Simulation summary

IrO2 in P4_2/mnm, vacancy-mediated Ca diffusion, on Ir's site, paired with a vacancy of Ir, rich limits set by the pure elements or spontaneous vacancies, ignoring other compounds by RPBE on r2SCAN geometries (remark: the same calculation in r2SCAN missed its lab check; a structure wasn't relaxed in its final electronic state; diffusion in real samples may be far faster) => activation energy of diffusion with equilibrium vacancies (Ir-rich) 6.35 eV, activation energy of diffusion with equilibrium vacancies (O-rich) 4.53 eV
TiB2 in P6/mmm, vacancy-mediated Hf diffusion, on Ti's site, paired with a vacancy of Ti, rich limits set by the pure elements or spontaneous vacancies, ignoring other compounds by RPBE on r2SCAN geometries (remark: the same calculation in r2SCAN missed its lab check; may not be converged with the cell's size; diffusion in real samples may be far faster) => activation energy of diffusion with equilibrium vacancies (Ti-rich) 11.22 eV, activation energy of diffusion with equilibrium vacancies (B-rich) 8.11 eV
AlTi2N in P6_3/mmc, vacancy-mediated Cr diffusion, on Al's site, paired with a vacancy of Al by PBEsol on r2SCAN geometries (remark: the same calculation in r2SCAN missed its lab check; diffusion in real samples may be far faster) => activation energy of diffusion with equilibrium vacancies (against bulk Al) 4.06 eV
AlRh in Pm-3m, vacancy-mediated Sn diffusion, starting from Sn on Rh's site and a vacancy of Rh, whose lowest pair has Sn moved to Al's site, rich limits set by the pure elements or spontaneous vacancies, ignoring other compounds by RPBE on r2SCAN geometries (remark: the same calculation in r2SCAN missed its lab check; may not be converged with the cell's size; an upper bound; diffusion in real samples may be far faster) => activation energy of diffusion with equilibrium vacancies (Rh-rich) 4.32 eV, activation energy of diffusion with equilibrium vacancies (Al-rich) 2.73 eV
Ti2CN in I4_1/amd, K–vacancy pair moving on the Ti sublattice, an ordered alloy by DFT (r2SCAN) (remark: this method missed its lab check; diffusion in real samples may be far faster) => activation energy of diffusion with equilibrium vacancies (against bulk Ti) 9.78 eV
Al3Ru2 in I4/mmm, vacancy-mediated Re diffusion, on Ru's site, paired with a vacancy of Ru, rich limits set by the pure elements or spontaneous vacancies, ignoring other compounds by PBEsol on r2SCAN geometries (remark: the same calculation in r2SCAN missed its lab check; diffusion in real samples may be far faster) => activation energy of diffusion with equilibrium vacancies (Ru-rich) 5.18 eV, activation energy of diffusion with equilibrium vacancies (Al-rich) 3.50 eV
AlNi in Pm-3m, vacancy-mediated Bi diffusion, on Al's site, paired with a vacancy of Al, rich limits set by the pure elements or spontaneous vacancies, ignoring other compounds by RPBE on r2SCAN geometries (remark: the same calculation in r2SCAN missed its lab check; an upper bound; diffusion in real samples may be far faster) => activation energy of diffusion with equilibrium vacancies (Ni-rich) 2.09 eV, activation energy of diffusion with equilibrium vacancies (Al-rich) 3.13 eV
AlOs in Pm-3m, vacancy-mediated In diffusion, on Os's site, paired with a vacancy of Os, rich limits set by the pure elements or spontaneous vacancies, ignoring other compounds by RPBE on r2SCAN geometries (remark: the same calculation in r2SCAN missed its lab check; an upper bound; diffusion in real samples may be far faster) => activation energy of diffusion with equilibrium vacancies (Os-rich) 3.89 eV, activation energy of diffusion with equilibrium vacancies (Al-rich) 3.17 eV
Al3Ti in I4/mmm, vacancy-mediated Bi diffusion, on Al's site, paired with a vacancy of Al, rich limits set by the pure elements or spontaneous vacancies, ignoring other compounds by PBEsol on r2SCAN geometries (remark: the same calculation in r2SCAN missed its lab check; an upper bound; diffusion in real samples may be far faster) => activation energy of diffusion with equilibrium vacancies (Ti-rich) 2.45 eV, activation energy of diffusion with equilibrium vacancies (Al-rich) 2.99 eV
TaC in Fm-3m, vacancy-mediated Cd diffusion, on C's site, paired with a vacancy of C, rich limits set by the pure elements or spontaneous vacancies, ignoring other compounds by DFT (r2SCAN) (remark: this method missed its lab check; diffusion in real samples may be far faster) => activation energy of diffusion with equilibrium vacancies (Ta-rich) 3.00 eV, activation energy of diffusion with equilibrium vacancies (C-rich) 3.63 eV
VN in P-6m2, vacancy-mediated Pd diffusion, on V's site, paired with a vacancy of V, rich limits set by the pure elements or spontaneous vacancies, ignoring other compounds by DFT (r2SCAN) (remark: this method missed its lab check; a structure wasn't relaxed in its final electronic state; diffusion in real samples may be far faster) => activation energy of diffusion with equilibrium vacancies (V-rich) 6.94 eV, activation energy of diffusion with equilibrium vacancies (N-rich) 4.23 eV
V2N in P-31m, Ca migration by the vacancy mechanism, on V's site, paired with a vacancy of V, rich limits set by the pure elements or spontaneous vacancies, ignoring other compounds by PBEsol on r2SCAN geometries (remark: the same calculation in r2SCAN missed its lab check; diffusion in real samples may be far faster) => activation energy of diffusion with equilibrium vacancies (V-rich) 5.23 eV, activation energy of diffusion with equilibrium vacancies (N-rich) 3.55 eV